{"formula": "sliding α-In2Se3 vdW bilayer (inner cation planes fourfold coordinated, initial stacking AcBbA BcCaB, final stacking AcBbA CaAbC)", "case": "in-plane lattice strained -1% along both axes, site letters run upward, cations lowercase and anions uppercase", "xc": "rev-vdW-DF2", "remark": "the same calculation in r2SCAN+rVV10 missed its lab check; a layer's own planes slip at some shifts, so it may keep its form only by symmetry; sensitive to the choice of valence shells", "FK-model width of a shear domain boundary [nm]": 3.57}